Calculated properties

Formula & Symmetry & Case & Method & Result \\
\hline
Pb$_4$SnS$_4$Te(11$\bar{2}$0) surface & R3m & d$_{slab}$ = 6.3 Å & r2SCAN & average distance from each atom to its closest neighbor 2.672 Å; film thickness (nucleus to nucleus) 4.610 Å; smallest interatomic separation 2.409 Å \\
Ca$_2$AgAuAs$_2$ & - & (11-20) film, thickness of about 9 Å, with substitution of the outermost Ag by Hg & HSE06 & theoretical electronic band gap 0.00 eV \\